Simulation summary

an O vacancy with added F near the interface of amorphous HfO2 on amorphous InGaZn4O7, 5.4 Å into the amorphous HfO2 from interface 1; DFT (r2SCAN) (remark: one site in one model; the defect moves or rebonds away from this site; a lower structure may be missing; not checked against measurements); binding energy (positive if bound) relative to interstitial F 4.1 Å into the amorphous HfO2 (Fermi level at the VBM of amorphous InGaZn4O7) 0.12 eV